Q: What does PBEsol+SOC give for LaIrAl6 (P4/mmm)?
A: The DOS near EF (about ±0.4 eV) is 0.337 states/eV per atom.

Task: estimate the GGA-PBEsol result for an In substitutional on Sn in Ni2AuSn (I4/mmm) (1 in 8).
Answer: DOS near EF (about ±0.4 eV) 0.550 states/eV per atom

Q: What does optB88-vdW give for Ba2Al (P-62m)?
A: The DOS near EF (about ±0.4 eV) is 1.134 states/eV per atom, the second-order elastic constant C11 is 23.05 GPa, the second-order elastic constant C12 is 24.63 GPa, the second-order elastic constant C13 is 15.04 GPa, the second-order elastic constant C33 is 30.91 GPa and the second-order elastic constant C44 is 13.36 GPa.

Task: estimate the r2SCAN+D3(BJ)-ATM result for the neutral W vacancy in TaW2Mo3 (P4/mmm) (24-atom cell).
Answer: DOS near EF (about ±0.4 eV) 0.638 states/eV per atom